First-principles data

At the HSE06 with spin-orbit coupling where it matters, averaged at 300 K level, Li2ThAs2 (space group P-3m1, No. 164) shows an average effective mass of holes with the HSE06 hybrid functional of 0.48 m0. At the r²SCAN level, Hg2Zn (space group I4/mmm, No. 139) shows a G of 9.5 GPa and a Young's modulus of 26.7 GPa. At the r²SCAN level, AcC2 (space group I4/mmm, No. 139) shows a calculated VBM–CBM gap of 0.00 eV. At the an optimally tuned hybrid with spin-orbit coupling level, HfSnO4 (space group Cmmm, No. 65) shows a calculated VBM–CBM gap of 4.87 eV. According to r²SCAN, the TiNbRu2 (221) surface (space group Pm-3m, No. 221) has a surface energy γ of 2.60 J/m². According to r2SCAN+rVV10, MoRuSi (space group F-43m, No. 216) has a magnetization M of 0.00 μB per atom. According to r²SCAN, Mo4Al3Ge5 (space group Pm, No. 6) has a G of 94 GPa and a Young's modulus of 237 GPa. According to r2SCAN+rVV10, Bi(IO3)(SO4) (space group P21/c) has an average volume per atom of 12.8 Å³ per atom. At the AMSET without the carriers' screening of phonons (r2SCAN's bands fitted to HSE06's, with spin-orbit coupling) level, IrSbTe (space group P213, No. 198) (temperature: 900, bands: hse06, carriers: holes, doping: 19) shows a polar optical phonon (POP) fraction of intrinsic hole scattering at 900 K of 86 %, a hole POP scattering rate at 900 K (undoped crystal) of 61.3 per ps, a hole conductivity σ_p from AMSET (10¹⁹ holes/cm³, 900 K) of 67 S/cm and a Seebeck coefficient calculated with AMSET at 900 K and a hole concentration of 10¹⁹ cm⁻³ of 515 μV K⁻¹. At the r²SCAN level, CuBe2BS4 (space group Pmn21) shows a bulk elastic modulus of 108 GPa. At the r²SCAN level, Ca2YC6 (space group C2/m, No. 12) shows a spectral width of the transparent region above the lowest plasmon frequency of 1.52 eV, a width of the energy window where the principal components of Re ε differ in sign of 1.09 eV, a chroma of 23, a CIELAB L* of 44, a CIELAB a* of 15 and a colour coordinate b* of 17. According to HSE06, KH (space group P63/mmc) has a calculated VBM–CBM gap of 4.48 eV. According to r2SCAN+U, Ba6Fe4Ga2Si3O21 (space group P2) has a bulk elastic modulus of 87 GPa. At the a learned potential, Reuss's bound at 300 K, on a structure that the potential relaxed and DFT didn't level, NiBi (space group P63/mmc, No. 194) shows a Reuss bulk modulus at room temperature from a machine-learning interatomic potential of 91.4 GPa. At the the Bethe-Salpeter equation (on r2SCAN's bands) level, MgCN2 (space group R-3m, No. 166) shows a Bethe-Salpeter binding energy E_b of the first singlet exciton of 1.929 eV, an offset above S_1 of the lowest singlet exciton that is not optically dark of 1484 meV and a ΔE_ST of 434.8 meV. According to PBEsol, CuV3O8 (space group P-1, No. 2) has a density ρ of 3.84 g/cm³ and a formation energy with respect to competing phases of 20 meV/atom. At the r2SCAN+rVV10 level, KAg3Sn4Si6As12 (space group R3m, No. 160) shows a magnetization M of 0.00 μB per atom. According to r2SCAN+rVV10, Sr2Dy2CuAuTe6 (space group P21/m) (remark: 4f moments left out) has a magnetization M of 0.00 μB per atom. According to r²SCAN, ScAlO3 (space group R3c, No. 161) (remark: without LO-TO splitting) has a highest Γ-point phonon frequency of 719 cm⁻¹. At the Boltzmann equation in r2SCAN level, HgBe4TeSe3 (space group P3m1) (temperature: 300) shows an average lattice thermal conductivity at room temperature from the Boltzmann transport equation with r2SCAN of 13.65 W m⁻¹ K⁻¹, a mean relative phonon linewidth at room temperature (r2SCAN) of 0.7 % and a wave-like tunneling fraction of the lattice thermal conductivity at room temperature from the Boltzmann transport equation with r2SCAN of 0.53 %. At the r²SCAN level, YZrTe2 (space group R-3m, No. 166) shows a magnetization M of 0.00 μB per atom. At the HSE06 level, Ag2SiO3 (space group Pca21, No. 29) shows a calculated VBM–CBM gap of 2.01 eV. According to r²SCAN, Ta2NbC2N (space group P63/mmc, No. 194) has a bulk elastic modulus of 332 GPa. At the r²SCAN level, Rb4CaP (space group P4/nmm, No. 129) shows a formation enthalpy of -0.47 eV/atom. At the r²SCAN level, Mg5Al6O14 (space group P-1) shows a calculated VBM–CBM gap of 5.75 eV. According to r²SCAN, CoGa4 (space group R-3m) has an average volume per atom of 16.6 Å³ per atom. At the r2SCAN+rVV10 level, LuHfIrPtSb2 (space group R3m, No. 160) shows a bulk elastic modulus of 144 GPa. At the r²SCAN level, BaTa2Si4O14 (space group Pc, No. 7) shows a density ρ of 4.52 g/cm³ and a cohesive energy of 6.76 eV/atom. At the r²SCAN level, ZnGa2GeN4 (space group I-42m, No. 121) (temperature: 300) shows a largest eigenvalue of κ_lat (r2SCAN, phonon BTE, T = 300 K) of 91.88 W m⁻¹ K⁻¹, an average lattice thermal conductivity κ_L at room temperature without isotope scattering (Boltzmann transport equation, r2SCAN) of 98.10 W m⁻¹ K⁻¹, a fractional four-phonon contribution to the inverse lifetime of heat-carrying phonons at room temperature from Boltzmann transport theory at the r2SCAN level of 3.3 %, a Λ_50 at room temperature (phonon BTE, r2SCAN) of 354.7 nm, a lattice thermal conductivity along the a axis at room temperature from the Boltzmann transport equation with r2SCAN of 86.99 W m⁻¹ K⁻¹ and a b-axis lattice thermal conductivity at room temperature from the Boltzmann transport equation with r2SCAN of 86.99 W m⁻¹ K⁻¹. At the r2SCAN+U level, KNiO2 (space group C2/m, No. 12) shows a G of 20 GPa and a Young's modulus of 51 GPa. At the r2SCAN+rVV10 level, NaThS2 (space group R-3m, No. 166) shows a bulk elastic modulus of 54 GPa. According to r²SCAN, In2SbTe (space group P4/mmm) has a formation enthalpy of -0.25 eV/atom.